r2SCAN run on BaCa2(O2)3 in C2/c finished: volume = 14 A^3/atom
r2SCAN run on Li₂LaMg₁₂InS₁₆ in #123 finished: volume = 18 A^3/atom
r²SCAN+rVV10 run on Ba₂La₂ThSb₃S₂ in #139 finished: volume = 33 A^3/atom
r²SCAN+rVV10 run on Cs2Hg in P-3m1 finished: volume = 70 A^3/atom